Computed values

Crystal; Symmetry; Method; Remark; Result
orthorhombic PbTlCa4N2; Amm2; r2SCAN meta-GGA; -; "ħω_p (intraband, unscreened) 3.53 eV; smallest principal value of unscreened ħω_p 0.34 eV; lowest bulk plasmon energy 10.70 eV; solar absorptance of an opaque sample 49 %; visible transmittance T_vis at a film thickness of 10 nm 42 %; width of the hyperbolic region 1.99 eV"
monoclinic Sc4YS4; C2/m; r2SCAN meta-GGA; -; "L* value 83; CIELAB a* 0.00; color parameter b* 12; CIELAB chroma C* 12"
monoclinic PbFeGe3O7(OH)2·H2O; P2_1/m; r²SCAN+U; -; C46 1.6 GPa
orthorhombic sulfuryl chloride; Fdd2; r²SCAN+rVV10; -; electron effective mass m* 1.80 mₑ
tetragonal Ir2TiHfLa; I-4m2; r2SCAN meta-GGA; -; volume per atom 21.3 Å³/atom
triclinic barium pyrovanadate; P-1; r²SCAN shifted to the HSE06 gap; -; "direct absorption edge (α = 1 μm⁻¹) 4.50 eV; calculated absorption onset relative to the band gap 0.04 eV; direct absorption edge (α = 10 μm⁻¹) 4.88 eV; direct contribution to the absorption coefficient at 589 nm 0.00 per μm; ideal PCE at 0.5 μm absorber thickness (direct transitions only) 0.0 %"
Tl3SmY2Se6; C2/m; r²SCAN+rVV10; -; Se 4p-band center vs. VBM (occupied states) -2.66 eV
tetragonal In2AuZr; P4/mmm; r2SCAN meta-GGA; -; "indium 5p occupation number per atom 2.2; occupied In 5p band centre relative to E_F -3.46 eV"
MnP2O7; P-1; r²SCAN+U shifted to the HSE06 gap; -; "direct absorption edge (α = 1 μm⁻¹) 3.38 eV; calculated absorption onset relative to the band gap 0.24 eV; direct absorption edge (α = 10 μm⁻¹) 3.59 eV; direct contribution to the absorption coefficient at 589 nm 0.00 per μm; ideal PCE at 0.5 μm absorber thickness (direct transitions only) 1.8 %"
tetragonal Ni2PrSi2; I4/mmm; r2SCAN meta-GGA; -; "zz component of the Ni electric-field-gradient tensor in its principal axis system 0.15 ×10²¹ V/m²; η of the EFG at Ni 0.00; magnitude of e²qQ/h at the Ni site 0.591 MHz; maximum nickel nuclear quadrupole resonance (NQR) frequency 0.295 MHz; zz component of the Si electric-field-gradient tensor in its principal axis system 3.05 ×10²¹ V/m²; η of the EFG at Si 0.00"
rhombohedral AlAcF6; R-3m; r²SCAN shifted to the HSE06 gap; -; "direct absorption edge (α = 1 μm⁻¹) 10.43 eV; calculated absorption onset relative to the band gap 0.58 eV; direct absorption edge (α = 10 μm⁻¹) 11.03 eV; direct contribution to the absorption coefficient at 589 nm 0.00 per μm; ideal PCE at 0.5 μm absorber thickness (direct transitions only) 0.0 %"
tetragonal Zn2Au4Ni; I4/mmm; r2SCAN meta-GGA; metallic, and in good metals electrons carry most of the heat; "bulk/shear modulus ratio 3.06; longitudinal elastic wave velocity (v_l) 3.75 km/s; speed of sound (transverse waves) 1.79 km/s; average elastic wave velocity v_m 2.01 km/s; T_D 236 K; minimum lattice thermal conductivity 0.63 W/m·K"